First-principles data

Task: estimate the rMS-RPBEl result for the (100) surface plane of AuCu$_{2}$Zn intermetallic (I4/mmm) (t$_{film}$ = 5.6 Å) (remark: doubtful: it includes the strain energy of another functional's geometry).
Answer: surface energy γ 1.3 J m⁻²

Q: What does r2SCAN meta-GGA give for a neutral C monovacancy in magnesium yttrium scandium carbide MgY$_{2}$ScC (P4/mmm) (30-site supercell)?
A: The density of states N(E) averaged over approximately E$_{F}$ ± 0.4 eV is 0.803 states/eV per atom.

Task: estimate the DFT-LDA result for the (10-10) surface of HgBi2 (P-3m1) (7.8 Å film) (remark: doubtful: it includes the strain energy of another functional's geometry).
Answer: surface energy γ 0.5 J m⁻²

Task: estimate the HSE06 hybrid DFT result for a neutral Hf-on-Sn antisite in a sheet of HfSnPtSe6 (36-atom cell).
Answer: thickness d from the bottommost to the topmost atom 3.120 Å, average outward relaxation of the first-neighbor shell around the defect -0.018 Å and max. displacement of host atoms 0.104 Å

Q: What does SevenNet-0 (machine-learned potential) give for the scandium manganese aluminum silicide Sc$_{3}$MnAl$_{3}$Si$_{2}$ (P$\bar{6}$2m) (remark: not the ground state)?
A: The C$_{44}$ is 54.40 GPa, the Poisson's ratio from the Hill-averaged bulk and shear moduli is 0.328, the v$_{L}$ (polycrystal) is 6.610 km/s, the S-wave velocity of the polycrystalline material is 3.342 km/s and the Debye characteristic temperature from elastic data is 435.9 K.

Task: estimate the MACE-MPA-0 (machine-learned potential) result for a Ni dopant on a Fe site in FeRh$_{6}$Pt intermetallic (P4/mmm) (1 out of 4).
Answer: substitution energy 0.3 eV

Task: estimate the DFT (PBEsol) result for a (11$\bar{2}$0)-oriented InBP$_{2}$ surface (P3m1) (t$_{film}$ = 3.6 Å).
Answer: conduction band minimum below the vacuum level 4.3 eV

Q: What does r2SCAN+rVV10 give for a neutral At monovacancy (next to 1 Mg and 2 Sn) in a sheet of MgSnAt$_{4}$ (36-site supercell)?
A: The conduction band minimum below the vacuum level is 4.0 eV.